- amorphous InGaZnO4 cooled from the melt at 270 K/ps, In atom (bonded to 4 O at 2.02 to 2.13 Å), pristine structure from quench run 1: HSE06 on r2SCAN geometries (remark: such values missed their lab check, which had only other elements; a learned potential made the glass) C_Q(¹¹⁵In) -214 MHz